DFT results

an isolated pair of neutral Rh and Pt atoms, lowest electronic state found, relative to the separate atoms by scalar-relativistic LDA (remark: not checked against measurements; lacks spin-orbit coupling, which matters here) -> interaction energy (1.8 Å apart) -0.679 eV, interaction energy (2 Å apart) -4.192 eV, interaction energy (2.2 Å apart) -5.013 eV
isolated neutral F–Pt atom pair, lowest electronic state found, relative to the separate atoms by scalar-relativistic r²SCAN (remark: not checked against measurements) -> interaction energy (0.6 Å apart) 565.9 eV, interaction energy (0.7 Å apart) 318.0 eV
isolated neutral O–Rb atom pair, lowest electronic state found, relative to the separate atoms by scalar-relativistic r²SCAN (remark: not checked against measurements) -> interaction energy (0.45 Å apart) 848.4 eV, interaction energy (0.5 Å apart) 630.7 eV, interaction energy (0.6 Å apart) 368.3 eV, interaction energy (0.7 Å apart) 219.0 eV, interaction energy (0.8 Å apart) 128.4 eV, interaction energy (0.9 Å apart) 74.74 eV
isolated neutral Li–Be atom pair, lowest electronic state found, relative to the separate atoms by scalar-relativistic ωB97M-V (remark: not checked against measurements) -> interaction energy (0.6 Å apart) 34.11 eV, interaction energy (0.7 Å apart) 22.25 eV, interaction energy (0.8 Å apart) 15.64 eV, interaction energy (0.9 Å apart) 11.76 eV, interaction energy (1 Å apart) 9.301 eV, interaction energy (1.1 Å apart) 7.466 eV
isolated neutral C–Xe atom pair, lowest electronic state found, relative to the separate atoms by scalar-relativistic r²SCAN (remark: not checked against measurements) -> interaction energy (1.6 Å apart) 4.620 eV, interaction energy (1.8 Å apart) 1.575 eV, interaction energy (2 Å apart) 0.335 eV, interaction energy (2.2 Å apart) -0.143 eV, interaction energy (2.4 Å apart) -0.287 eV
an isolated pair of neutral Si and Sr atoms, lowest electronic state found, relative to the separate atoms by scalar-relativistic Hartree-Fock (remark: not checked against measurements) -> interaction energy (1.8 Å apart) 7.339 eV, interaction energy (2 Å apart) 4.196 eV, interaction energy (2.2 Å apart) 1.818 eV, interaction energy (2.4 Å apart) 0.116 eV, interaction energy (2.6 Å apart) -0.804 eV
an isolated pair of neutral Li and Ga atoms, lowest electronic state found, relative to the separate atoms by scalar-relativistic r²SCAN (remark: not checked against measurements) -> interaction energy (2.2 Å apart) -0.650 eV
isolated neutral B–Cl atom pair, lowest electronic state found, relative to the separate atoms by scalar-relativistic ωB97M-V (remark: not checked against measurements) -> interaction energy (0.07 Å apart) 10971.8 eV, interaction energy (0.1 Å apart) 6510.7 eV, interaction energy (0.125 Å apart) 4585.8 eV, interaction energy (0.15 Å apart) 3403.0 eV, interaction energy (0.2 Å apart) 2076.6 eV, interaction energy (0.25 Å apart) 1361.6 eV
an isolated pair of neutral K and Co atoms, lowest electronic state found, relative to the separate atoms by scalar-relativistic PBE0 (remark: not checked against measurements) -> interaction energy (1.8 Å apart) 1.817 eV, interaction energy (2 Å apart) 0.612 eV, interaction energy (2.2 Å apart) -0.123 eV, interaction energy (2.4 Å apart) -0.580 eV
an isolated pair of neutral Ba and Pb atoms, lowest electronic state found, relative to the separate atoms by scalar-relativistic ωB97M-V (remark: not checked against measurements; lacks spin-orbit coupling, which matters here) -> interaction energy (1.2 Å apart) 170.5 eV, interaction energy (1.3 Å apart) 116.4 eV, interaction energy (1.4 Å apart) 80.70 eV, interaction energy (1.5 Å apart) 56.43 eV, interaction energy (1.6 Å apart) 39.55 eV, interaction energy (1.8 Å apart) 19.24 eV
isolated neutral Pd–Pb atom pair, lowest electronic state found, relative to the separate atoms by scalar-relativistic r²SCAN (remark: not checked against measurements; lacks spin-orbit coupling, which matters here) -> interaction energy (1.2 Å apart) 133.7 eV, interaction energy (1.3 Å apart) 86.68 eV, interaction energy (1.4 Å apart) 55.75 eV, interaction energy (1.5 Å apart) 35.18 eV, interaction energy (1.6 Å apart) 21.65 eV, interaction energy (1.8 Å apart) 6.613 eV
isolated neutral Al–Zr atom pair, lowest electronic state found, relative to the separate atoms by scalar-relativistic CCSD(T) (remark: not checked against measurements; less sure, as one determinant describes the pair poorly) -> interaction energy (1.5 Å apart) 13.66 eV, interaction energy (1.6 Å apart) 8.958 eV, interaction energy (1.8 Å apart) 3.496 eV
isolated neutral Ga–Hg atom pair, lowest electronic state found, relative to the separate atoms by scalar-relativistic r²SCAN (remark: not checked against measurements) -> interaction energy (0.35 Å apart) 8595.4 eV, interaction energy (0.4 Å apart) 5895.5 eV, interaction energy (0.45 Å apart) 4168.4 eV, interaction energy (0.5 Å apart) 2989.5 eV, interaction energy (0.6 Å apart) 1571.5 eV, interaction energy (0.7 Å apart) 880.3 eV
isolated neutral B–Al atom pair, lowest electronic state found, relative to the separate atoms by scalar-relativistic PBE0 (remark: not checked against measurements) -> interaction energy (0.3 Å apart) 746.1 eV, interaction energy (0.35 Å apart) 531.9 eV, interaction energy (0.4 Å apart) 384.3 eV, interaction energy (0.45 Å apart) 281.5 eV, interaction energy (0.5 Å apart) 209.4 eV, interaction energy (0.6 Å apart) 121.7 eV
isolated neutral Pd–Hf atom pair, lowest electronic state found, relative to the separate atoms by scalar-relativistic MP2 (remark: not checked against measurements; lacks spin-orbit coupling, which matters here) -> interaction energy (1.1 Å apart) 133.3 eV, interaction energy (1.3 Å apart) 48.81 eV, interaction energy (1.4 Å apart) 28.43 eV, interaction energy (2 Å apart) -3.514 eV, interaction energy (2.2 Å apart) -3.950 eV
isolated neutral He–Rh atom pair, lowest electronic state found, relative to the separate atoms by scalar-relativistic ωB97M-V (remark: not checked against measurements) -> interaction energy (0.3 Å apart) 799.6 eV, interaction energy (0.35 Å apart) 557.5 eV, interaction energy (0.4 Å apart) 393.6 eV, interaction energy (0.45 Å apart) 281.7 eV, interaction energy (0.5 Å apart) 204.6 eV, interaction energy (0.6 Å apart) 113.0 eV